Simulation summary

We ran DFT (PBEsol) on the (110) surface of Hf3ZnO in Cmcm (9.6 Å film) and found that its average DOS within approximately ±0.2 eV of the Fermi level is 0.896 states/eV per atom.